Q: What does r2SCAN, from the Fermi surface give for cubic titanium carbide?
A: The average unscreened plasma frequency is 3.89 eV.

Task: estimate the r2SCAN+rVV10 result for CaBe2Ge2-type ThNi2P2.
Answer: bulk elastic modulus 172 GPa